We ran RPBE on r2SCAN geometries on the recoil ejection of Cu from the surface of Cl-modified Cu(100) (7.9 Cl nm⁻² added to the bare surface) (θ = 0° kick along the outward normal to Cu, anchored by 8 Cu-Cu and 2 Cu-Cl bonds, 1.66 Å below the highest atom, 1.01 nm² cell, 0 K) (remark: the same calculation in r2SCAN missed its lab check on differences between elements' cohesive energies) and found that its frozen-atom removal energy (to take neutral Cu far away with every atom frozen) is 3.01 eV. We ran r2SCAN on the C-S pair (C_O–S_O) in monoclinic hafnium oxide (+2 charge state, on the oxygen site with 3 hafnium neighbors between 2.04 and 2.14 Å) and found that its Bader charge of O (one atom 2.0 Å from the defect's centre) is -1.19 e, its Bader charge of Hf (one atom 2.1 Å from the defect's centre) is 2.39 e, its Bader charge of Hf (one atom 2.5 Å from the defect's centre) is 2.60 e, its Bader charge of O (one atom 2.7 Å from the defect's centre) is -1.33 e, its Bader charge of O (one atom 3.0 Å from the defect's centre) is -1.35 e and its Bader charge of Hf (mean over 2 atoms 3.1 Å from the defect's centre) is 2.59 e. We ran ωB97X-D3(BJ) on the gas-phase abstraction SiH2I2 + CF3 → SiHI2 + CHF3 and found that its C-H distance (new bond in the second product) is 1.10 Å, its C-H Mayer bond order (new bond in the second product) is 0.99 and its Hirshfeld charge on the C in the second product is 0.21 e. When a C atom (bonded to O and 2 C) of intact adsorbed hexafluoroacetylacetone (enol) on clean (110) surface of In0.5Ga0.5As (adsorbate coverage of 0.69 per nm²) is calculated with r2SCAN on r2SCAN+rVV10 geometries (remark: the alloy is an ordered stand-in), the Bader charge of C (ground state) is 0.57 e. We ran LDA on calcium-doped wurtzite ZnS (4.17% of cation sites) (zero pressure, one Zn46Ca2S48 SQS, single-domain state) (remark: not checked against measurements) and found that its piezoelectric constant e33 is 0.32 C/m², its piezoelectric constant e31 is -0.20 C/m², its piezoelectric constant e15 is -0.13 C/m² and its piezoelectric constant e31,f of a clamped film is -0.32 C/m². We ran RPBE//rev-vdW-DF2 on SiBrI(ads) on the mixed Mo–Si termination of tetragonal MoSi2(110) (remark: the same calculation in rev-vdW-DF2 missed its lab check; some starts fell apart, so it may be short-lived) and found that its formation energy (against HBr(g), SiH4(g), HI(g) and H2(g)) is -2.18 eV. When substitutional Sb on a Si site at the C54 TiSi2(001)/Ta-terminated WC-type TaN(0001) coincidence interface (interfacial area of 1.38 nm² per solute, 7:19 surface-cell matching, rotated 4.2°, strains of -1.2% and -1.8% applied to TaN, a the shortest and c the longest lattice axis) is calculated with RPBE (remark: not checked against measurements; an idealized interface, with no sites tried inside the TaN), the segregation energy from a substitutional site in bulk TiSi2 (negative if bound) (most stable site) is -0.39 eV. We ran binary-encounter-Bethe (BEB) theory on G0W0 levels//ωB97X-D3(BJ) on gaseous Ge(OH)(hfac) (name: (hexafluoroacetylacetonato)(hydroxo)germanium) (remark: not checked against measurements) and found that its total electron-impact ionization cross section at 12 eV is 0.418 Å², its total electron-impact ionization cross section at 15 eV is 1.55 Å², its total electron-impact ionization cross section at 20 eV is 4.89 Å², its total electron-impact ionization cross section at 30 eV is 11.8 Å², its total electron-impact ionization cross section at 50 eV is 19.1 Å² and its total electron-impact ionization cross section at 70 eV is 21.9 Å².